Hf4C3Sb in P63/mmc by DFT-PBEsol (remark: doubtful) -> density of states within about 0.4 eV of the Fermi level 0.330 states/eV per atom
Sc3Cu4Sn2 in P31m, neutral Cu vacancy (6-fold site), 27-atom cell by DFT-r2SCAN -> density of states within about 0.4 eV of the Fermi level 0.580 states/eV per atom
La9AlSn2 in P4/mmm, Sb substituting for Sn, 1 in 4 by DFT-HSE06 -> substitution energy -0.56 eV
TlNiO3 in Pnma, (001) face, 10.4 Å thick layer by HISS (remark: doubtful: it includes the strain energy of another functional's geometry) -> surface energy 0.93 J/m2
CoPd5 in R32, Ni substituting for Co, 1 in 4 by DFT-r2SCAN -> density of states within about 0.4 eV of the Fermi level 1.120 states/eV per atom, spin polarisation near the Fermi level -41.70 %, net spin moment of the cell 13.88 μB, largest spin moment on one atom 2.357 μB
ZrTi5C6 in C2/m by DFT (LDA) -> density of states within about 0.4 eV of the Fermi level 0.166 states/eV per atom
HfGe2Si3N8 in C2/m, Ga dopant on a Si site (Ga_Si) (6-fold site), site fraction 1/6 by DFT-r2SCAN (remark: doubtful) -> net spin moment of the cell 0.487 μB, largest spin moment on one atom 0.082 μB
CaGaAlS4 in C2/c, Co substituting for Ga, 1 in 6 by DFT-PBEsol -> substitution energy 2.16 eV
AgBO2 in C2/m, Si substituting for B, 1 in 8 by MACE-MPA-0+D3(BJ) (machine-learned potential) -> substitution energy 0.00 eV
HfZrMoZn in P4mm, neutral Zr-on-Zn antisite defect (Zr_Zn), 32-atom supercell, referenced to the pure elements by vdW-DF-cx (remark: doubtful: it includes the strain energy of another functional's geometry) -> defect formation energy 1.18 eV
CaSb2O4 in C2/m, nanosheet, layer number N = 1 by HSE06+D3(BJ) -> ionization energy 5.70 eV
Ag2Al2SSe3 in C2 by rVV10 (remark: doubtful) -> hole mass (harmonic mean over directions) 0.414 m_e
NbMoN in P4/nmm, (100) face, 7.7 Å thick layer by TM -> calculated band gap 0.00 eV
CeCoC2 in Cc by DFT-PBEsol -> density of states within about 0.2 eV of the Fermi level 1.567 states/eV per atom
Co4ZnGa3 in P4/mmm, neutral Ga-on-Co antisite defect (Ga_Co) (next to 4 Ga and 4 Zn), supercell of 32 atoms by DFT-PBEsol (remark: doubtful) -> net spin moment of the cell 0.998 μB
MgCd4Zn3S8 in Cm, neutral S vacancy (V_S) (site 8 of 8), supercell of 32 atoms by DFT-r2SCAN -> calculated widest gap near the Fermi level 1.864 eV, calculated gap between filled and empty levels 1.864 eV
TaB in Cmcm by BEEF-vdW -> density of states within about 0.2 eV of the Fermi level 0.223 states/eV per atom
BaSr2Al2SnO9 in P-3m1 by DFT-PBEsol -> energy of formation -2.57 eV/atom
In7P6As in R3m, Ge dopant on an In site (Ge_In) (site 2 of 7), site fraction 1/21 by DFT-PBEsol (remark: doubtful) -> substitution energy 0.96 eV
theta-MnN in I4/mmm, Mg substituting for Mn, 1 in 16 by r2SCAN+rVV10 -> density of states within about 0.4 eV of the Fermi level 0.286 states/eV per atom, spin polarisation near the Fermi level 4.56 %, net spin moment of the cell 4.448 μB, largest spin moment on one atom 3.441 μB
MgAg2TiS4 in I-4, (100) face, 14.1 Å thick layer by DFT-r2SCAN -> calculated band gap 1.38 eV
cubic SrTiO3 in Pm-3m, Mg substituting for Ti, 1 in 7 by DFT-HSE06 -> calculated widest gap near the Fermi level 3.369 eV, calculated gap between filled and empty levels 0.000 eV, net spin moment of the cell 1.995 μB, largest spin moment on one atom 0.116 μB; vs measured: undoped SrTiO3 (Pm-3m): band gap 3.2 eV (bulk)
RbAgF2 in R-3m, (11-20) face, 12.3 Å thick layer by PBEsol+D3 (remark: doubtful: it includes the strain energy of another functional's geometry) -> surface energy 0.23 J/m2
La5Ag4Al in P4/mmm, Tl substituting for Al, 1 in 4 by r2SCAN+D4 -> density of states within about 0.4 eV of the Fermi level 0.935 states/eV per atom
NbOBr2, Sb dopant on a Nb site (Sb_Nb) in a sheet, site fraction 1/8 by mTASK -> calculated gap between filled and empty levels 0.785 eV
Y5Bi4Se in I4/m, neutral Y vacancy (next to 5 Bi and 1 Se), 30-atom cell by DFT-PBEsol -> density of states within about 0.4 eV of the Fermi level 0.255 states/eV per atom
CsCdCl2Br in P4/mmm, S dopant on a Cl site (S_Cl), site fraction 1/12 by DFT-HSE06 (remark: doubtful) -> calculated widest gap near the Fermi level 1.958 eV
LaHI2, neutral H vacancy in a sheet, 64-atom cell by HSEsol -> ionization energy 4.54 eV
YCuAl2 in C2/m, neutral O interstitial, 36-atom cell, from the pure elements by DFT-PBEsol -> defect formation energy -3.64 eV
GaAl5As3Sb3 in P3m1, S dopant on an As site (S_As) (next to 1 Al and 3 Ga), site fraction 1/12 by DFT-HSE06 -> calculated gap between filled and empty levels 0.000 eV
Ni6Zn2N in P4/mmm, Co dopant on a Zn site (Co_Zn), site fraction 1/8 by DFT-r2SCAN -> lattice constant a 3.684 Å, lattice constant c 7.044 Å, mean distance from the doped site to its 12 nearest neighbours 2.548 Å, change in volume per atom 0.064 %
Cd2OS in Pnma, neutral Cd vacancy (4-fold site), 32-atom cell by DD-r2SCANH (remark: doubtful) -> calculated widest gap near the Fermi level 0.632 eV, net spin moment of the cell 0.000 μB